Calculations on H atom adsorption on the (100) surface of Cu [Fm-3m, no. 225] (unreconstructed, with the step along [011], on the vicinal (9 -1 1) surface with terraces 11.4 Å wide, one H per 7.6 Å of step, with H at the step, bonded to 1 Cu of the step's edge and 2 Cu of the step's foot) with RPBE on rescaled PBEsol geometries (remark: not checked against measurements) yield an energy relative to its best terrace site of 0.08 eV. Calculations on the reaction MoCp2H2 → MoH(C5H5)2* + H* (MoCp2H2 = bis(cyclopentadienyl)dihydridomolybdenum) on clean Mo(110) (1.12 nm² cell, gas at 10 Pa) with transition-state theory on r²SCAN+rVV10 (remark: this method missed its lab check on sticking probabilities; a lower path may exist; the product isn't quite the equation's; the saddle may be that of another motion) yield a log10 of the reverse rate constant in s⁻¹ (250 °C) of 2.1. Calculations on substitutional C on the O site in α-Al2O3 (in its lowest form at each charge) with HSE06 hybrid DFT (remark: the supercell may bias an open shell's anisotropy; not checked against measurements) yield a change in formation energy at a hydrostatic volume change of -1.5% (charge -1, Fermi level at the valence band top) of 169 meV, a change in formation energy at a hydrostatic volume change of +1.5% (charge -1, Fermi level at the valence band top) of -167 meV, a change in formation energy at -2% biaxial strain in the (001) plane (charge -1, Fermi level at the valence band top) of 296 meV, a change in formation energy at +2% biaxial strain in the (001) plane (charge -1, Fermi level at the valence band top) of -519 meV, a change in formation energy at -1% strain under uniaxial stress along [100] in the most favourable orientation (charge -1, Fermi level at the valence band top) of 42 meV and a change in formation energy at +1% strain under uniaxial stress along [100] in the most favourable orientation (charge -1, Fermi level at the valence band top) of -109 meV. Calculations on Cu2HfIn intermetallic [Fm-3m, no. 225] (r2SCAN structure) with r2SCAN meta-GGA yield a ballistic conductance per area (across the (001) plane) of 0.559 ×10¹⁵ S/m², a ballistic conductance per area (across the (110) plane) of 0.592 ×10¹⁵ S/m² and a ballistic conductance per area (across the (111) plane) of 0.632 ×10¹⁵ S/m². With r2SCAN meta-GGA, we obtain for V_O + 2 F near the a-SiO2/a-InGaZnO4 interface (0.8 Å into the amorphous InGaZnO4 from interface 1) (remark: one site in one model; shallow levels aren't counted; includes a wider rearrangement of the stack) a stable charge with the Fermi level at the VBM of amorphous InGaZnO4 of 2 e and a stable charge with the Fermi level at the CBM of amorphous InGaZnO4 of 0.00 e. Calculations on an In atom (bonded to 6 O at 2.06 to 2.36 Å) in amorphous In-Ga-Zn-O (In:Ga:Zn = 2:2:1) (defect-free, quenched sample 7) with r2SCAN meta-GGA (remark: such values missed their lab check, which had only other elements; a learned potential made the glass; the sign means little, as η is near 1) yield a quadrupole coupling C_Q of ¹¹⁵In of -282 MHz and a field-gradient asymmetry η of 0.91. With ωB97M(2) with measured sublimation enthalpies and rev-vdW-DF2's formation energy of the solid, we obtain for the overall reaction WF6(g) + 5 SiH3N(CH3)2(g) = WSi2(s) + 5 HN(CH3)2(g) + 3 SiF2(g) + 5 H2(g) (remark: the same calculation in ωB97M-V missed its lab check) a reaction enthalpy at 298 K of -0.74 eV. Calculations on the reaction [C5H7O2]* + MoO2Br2 → Br* + [C5H7O2]MoO2Br at a full inhibitor layer of acetylacetone (enol) (bound by Hacac + NH2* → C5H7O2* + NH3; 3.4 per nm²) on a-Si3N4 with an areal density of 4.3 per nm² for NH2 and 4.3 per nm² for NH (1.16 nm² cell, gas at 10 Pa) with transition-state theory on r²SCAN+rVV10 (remark: not checked against measurements; a higher saddle may lie on the way; its edge-sharing tetrahedra may be unusually reactive; one patch of a glass that a learned potential made; the slab has a lower form; with estimated vibrations) yield a log10 of the net rate per site in s⁻¹, ignoring competing reactions (250 °C) of -24.6, a log10 of the net rate per site in s⁻¹, ignoring competing reactions (400 °C) of -19.2 and a log10 of the net rate per site in s⁻¹, ignoring competing reactions (550 °C) of -15.7. Calculations on one Sn atom on free-standing monolayer 1T-HfS2 with two S vacancies, one in each face and as close as they can be with r²SCAN+rVV10 (remark: this method missed its lab check; may not be converged) yield a binding energy (at its deepest site, against the free atom, positive if bound) of 3.25 eV, an energy relative to the free atom (at the transition state for passing through) of -2.31 eV, an energy relative to bulk Sn (at its deepest site) of 0.14 eV, an energy relative to bulk Sn (at the transition state for passing through) of 1.08 eV, an energy relative to an adatom on the pristine sheet (at its deepest site) of -1.31 eV and an energy relative to an adatom on the pristine sheet (at the transition state for passing through) of -0.37 eV. Calculations on reacted Cl2 (split into 2 × Cl (on Ru)) on Ru(0001) with 1 ML of H in fcc sites (coverage 0.99 per nm²) with r²SCAN on r²SCAN+rVV10 geometries (remark: other products may be lower) yield a work function with the adsorbate of 5.50 eV. Calculations on the aqueous conversion of [Fe(C2H7NO)(H2O)5]³⁺ (octahedral, sextet, ligand bound by 1 alcohol O, protonated at amine N) to [Fe(C2H8NO)(OH)(H2O)4]³⁺ (octahedral, sextet, ligand bound by 1 alcohol OH, protonated at amine N and coordinated alcohol O) (balanced by liquid water; ligand, in any protonation state: ethanolamine) with ωB97M-V/SMD//B3LYP-D4 with no outer waters (remark: not checked against measurements) yield a standard Gibbs energy change at 25 °C of 0.2 kJ/mol. With r2SCAN meta-GGA, we obtain for interstitial H in hexagonal La2O3 [P-3m1] (net spin 0 μB at charge +1 and 1 μB at charge 0) (remark: one charge is never the lowest (negative U); such energies were too low in their lab check) a vertical photoionization energy (electron release from charge 0) of 1.09 eV.